Calculated properties

scalar-relativistic LDA predicts that an isolated pair of neutral Ta and Hg atoms (lowest electronic state found, head-on collision, by centre-of-mass energy) (remark: not checked against measurements) has a distance of closest approach (at 300 eV) of 1.012 Å, a distance of closest approach (at 1000 eV) of 0.774 Å and a distance of closest approach (at 3000 eV) of 0.586 Å.
scalar-relativistic ωB97M-V gives a two-atom system of uncharged Lu and Ta in free space (lowest electronic state found, head-on collision, vs. center-of-mass energy) (remark: not checked against measurements; lacks spin-orbit coupling, which matters here) a distance of closest approach (at 1 eV) of 2.031 Å, a distance of closest approach (at 3 eV) of 1.892 Å, a distance of closest approach (at 10 eV) of 1.668 Å, a distance of closest approach (at 30 eV) of 1.448 Å and a distance of closest approach (at 100 eV) of 1.192 Å.
scalar-relativistic CCSD(T) gives a two-atom system of uncharged Si and Fe in free space (lowest electronic state found, head-on collision, vs. center-of-mass energy) (remark: not checked against measurements; a point of its curve is missing) a distance of closest approach (at 30 eV) of 1.132 Å.